Compound	System	Theory	QP gap Eg (G0W0/r2SCAN, with spin-orbit interaction) [eV]	Conduction band edge spin splitting (r2SCAN+G0W0 with SOC) [eV]	r2SCAN+G0W0+SOC separation between the conduction band edge and the lowest unoccupied d state [eV]
spinel Mn ferrite	start: r²SCAN	spin-polarised G0W0 from r2SCAN (with r2SCAN+U's spin-orbit coupling added)	1.30	2.08	0.00